- BiBr3 (bismuth(III) bromide) (space group P-31m, no. 162), 2D sheet, 1L nanosheet: rSCAN harmonic average of the effective mass of holes over crystal directions 2.507 m_e
- ScHf2C3 (space group P-3m1, no. 164), neutral Hf vacancy, 24 atoms/cell: PBE density of states N(E) averaged over approximately EF ± 0.4 eV 0.462 states/eV per atom
- In2TeSe (space group R3m, no. 160): PBE+D4 frequency of the lowest Γ-point optical mode (negative values denote imaginary frequencies) 35.56 cm⁻¹
- Ge (space group Ia-3), neutral C interstitial, 32-atom cell: PBEsol density of states N(E) averaged over approximately EF ± 0.4 eV 0.227 states/eV per atom
- HfCoNiSi2 (space group I-4m2), Cu substituting for Si, 1 in 10: r2SCAN+rVV10 (remark: doubtful) total magnetic moment per cell 4.796 Bohr magnetons
- TaNbN (space group P1, no. 1): PBEsol average distance from Ta to its 3 nearest neighbors 2.141 Å
- Nb3Mo3N4 (space group P4mm, no. 99), C replacing N (site 1 of 4), doped with 25% carbon: PBEsol density of states N(E) averaged over approximately EF ± 0.4 eV 0.428 states/eV per atom
- Mg4ZnO5 (space group Immm), (001) surface, 14.8 Å film: PBEsol+D3(BJ) valence band maximum below the vacuum level 4.3 eV
- Pb4Hf3ZrS12 (space group Pm, no. 6): r²SCAN (remark: doubtful: it includes the strain energy of another functional's geometry) formation enthalpy -1.4 eV per atom
- In2SeS (space group R3m, no. 160), 2D sheet, 2 layers thick: PBE+D3(BJ) (remark: doubtful) E_vac − E_CBM 4.5 eV
- SnMgO2 (space group P2_1/m, no. 11): r²SCAN (remark: doubtful: it includes the strain energy of another functional's geometry) formation enthalpy -2.0 eV per atom
- TiSi (titanium monosilicide) (space group Cmmm, no. 65), Hf replacing Ti, doped with 25% hafnium: r²SCAN a-axis length 3.750 Å, lattice parameter b 4.350 Å, lattice parameter c 3.752 Å, average of the 12 shortest interatomic distances from the doping site 2.815 Å, volumetric strain based on volume per atom 6.228 %
- WMo3S8 (space group Cm), Cl substituting for S (site 6 of 6), 4.17% Cl: PBE (remark: doubtful) total magnetic moment per cell 0.000 Bohr magnetons, highest spin moment of any atom 0.000 Bohr magnetons
- WPtS3Te (space group P3m1), neutral Pt interstitial, 24-atom cell, from the pure elements: rev-vdW-DF2 E_f 0.4 eV
- Mg2Sb2SeS5, 2D sheet: r²SCAN (remark: doubtful) E_vac − E_CBM 4.9 eV
- InGa2Al3As6 (space group Cm, no. 8): PBEsol computed Eg (direct) 0.815 eV